K2ZnV2O7 (P-421m, no. 113), temperature: 300 / Boltzmann equation in PET-MAD, on a structure that the potential relaxed and DFT didn't / mean lattice thermal conductivity at 300 K by the Boltzmann equation in a learned potential 0.87 W/(m K) / lattice thermal conductivity in its best direction at 300 K by the Boltzmann equation in a learned potential 1.01 W/(m K) / lattice thermal conductivity in its worst direction at 300 K by the Boltzmann equation in a learned potential 0.57 W/(m K) / ratio of the best direction's lattice thermal conductivity to the worst's at 300 K by the Boltzmann equation in a learned potential 1.77 / mean lattice thermal conductivity with one isotope of each element at 300 K by the Boltzmann equation in a learned potential 0.87 W/(m K) / mean width of the phonons, as a share of their frequency, at 300 K by the Boltzmann equation in a learned potential 6.68 %